With SCAN, we obtain for IrSn in R-3m a density of states within about 0.4 eV of the Fermi level of 0.563 states/eV per atom.